Calculated properties

1. Fe9Al2In [P-3m1]: r2SCAN meta-GGA volume per atom 12.7 Å3/atom